First-principles data

Crystal, Space group, Functional, Remark, Result
SrPtGe, P2_13, r2SCAN+SOC, "The undoped crystal's own electrons and holes change the coefficient by 10 μV/K or more up to 10²¹ per cm³ at 300 K, up to 10²¹ at 600 K and up to 10²¹ at 900 K, and the second set's often at heavier doping and lower temperature too. Those values hang on the overlap, and on giving electrons and holes the same relaxation time. HSE06 gives these bands no gap", intrinsic σ/τ at 300 K 140 ×10¹⁸ per Ω m s; intrinsic σ/τ at 600 K 140 ×10¹⁸ per Ω m s; intrinsic σ/τ at 900 K 140 ×10¹⁸ per Ω m s
Na2PdP2O7, C2/c, r²SCAN, -, phonon free energy at 50 K 85 meV per atom; phonon free energy at 100 K 84 meV per atom; phonon free energy at 200 K 75 meV per atom; phonon free energy at 298 K 59 meV per atom; phonon free energy at 600 K -21 meV per atom; phonon free energy at 1000 K -180 meV per atom